First-principles data

Q: What does r²SCAN give for an O atom (bonded to 4 In; 3.82 Å from the defect) at interstitial H (charge -1; as a hydroxyl; nearest metals In at 2.5 Å, In at 2.7 Å, In at 2.8 Å, In at 2.9 Å and In at 2.9 Å) in glassy In$_{2}$O$_{3}$ (remark: not checked against measurements; a learned potential made the glass; it may ionize in a larger cell; metals trap two of the electrons, and in HSE06 such forms are almost never as stable as charge +1; includes a lasting rearrangement of the glass; without the cell's charged background, about 0.2 eV higher per unit of positive charge; with the core hole its sign may differ)?
A: The O 1s binding energy shift without final-state effects, relative to the O average in the defect-free film is -0.31 eV and the initial-state contribution to the O 1s binding energy shift, referenced to the same atom with no defect present is -0.14 eV.

Task: estimate the rev-vdW-DF2 result for an adlayer of acac on the Al/Ru-terminated RuAl(110) surface (1.01 nm² cell, acac: acetylacetonate).
Answer: work function at an adsorbate density of 1.0 nm⁻² 4.36 eV, mean Bader charge per adsorbate at 1.0 per nm² -1.65 e, work function at an adsorbate density of 2.0 nm⁻² 3.53 eV, mean Bader charge per adsorbate at 2.0 per nm² -1.61 e, work function at an adsorbate density of 3.0 nm⁻² 3.74 eV and mean Bader charge per adsorbate at 3.0 per nm² -1.69 e

Q: What does HSE06 on r2SCAN geometries give for a Zn atom (neighbours O at 2.00, 2.00, 2.03 and 2.08 Å; nearest metal Zn at 2.91 Å; 3.36 Å from the defect) at an O vacancy holding one H (charge 0; as H on metal; the missing O was bonded to 2 Ga and 1 Zn; nearest metals Ga at 1.7 Å, Zn at 2.0 Å, Ga at 2.9 Å, Zn at 3.0 Å and Zn at 3.3 Å) in amorphous Ga-Zn oxide (Ga:Zn = 1:5) (remark: not checked against measurements; a learned potential made the glass; it may ionize in a larger cell; the isotropic part lacks core polarization; this form is never the stable one in HSE06)?
A: The A$_{iso}$(⁶⁷Zn) is 52.8 MHz, the principal ⁶⁷Zn hyperfine coupling constant of smallest magnitude is 48.7 MHz, the principal value of A(⁶⁷Zn) with the second-largest magnitude is 51.9 MHz and the largest-magnitude ⁶⁷Zn A-tensor principal component is 57.7 MHz.

Task: estimate the r2SCAN with half a core hole result for an O atom (neighbours Ga at 1.88 Å (which has 4 O), Ga at 1.98 Å (6 O), Ga at 2.00 Å (5 O), Ga at 2.30 Å (5 O)) in indium gallium oxide (amorphous, 1 In per 5 Ga) (no defects, quench #1, broadening = 1 eV, energy calibrated to expt. ZnO peak) (remark: such values missed their lab check; a learned potential made the glass).
Answer: rising-edge energy at 0.25 Mb in the O K-edge absorption spectrum 533.15 eV, intensity-weighted mean energy of the O K-edge absorption (528–548 eV) 538.99 eV, energy of the 1st of 2 peaks in the oxygen K-edge X-ray absorption spectrum 535.6 eV and O K-edge absorption peak energy (2nd of 2 peaks) 537.7 eV